DFT results

PtAlSe4 [P2/m] by r²SCAN+rVV10 -> main component V_zz of the EFG tensor at Al 1.21 ×10²¹ V/m², Al quadrupolar asymmetry parameter η_Q 0.77, absolute value of eQV_zz/h at the aluminum nucleus 4.30 MHz, highest Al NQR frequency 1.18 MHz
C16H18N2O3S [P-1] by r²SCAN+rVV10 -> main component V_zz of the EFG tensor at S -22.9 ×10²¹ V/m², S quadrupolar asymmetry parameter η_Q 0.84, absolute value of eQV_zz/h at the sulfur nucleus 38.5 MHz, highest S NQR frequency 21.4 MHz